Within r²SCAN, an extra B atom in amorphous Ti35Al15N50 (mean over cells, at the most stable site) (remark: a most stable site has a host atom moved to another place, and a lower one may have been missed; a learned potential made the glass) is found to have a nearest-neighbour distance of B of 1.47 Å and a first-shell coordination number of B of 6.